{"formula": "ZnF2(110)", "case": "reaction Zn* + 2 F* + 2 CH3CN(g) → Zn vacancy + ZnF2(CH3CN)2(g) at a top Zn atom (originally bonded to 5 F), 1.65 nm² cell", "xc": "rev-vdW-DF2//r²SCAN+rVV10", "remark": "not checked against measurements", "ΔE_overall per atom removed [eV]": 2.15}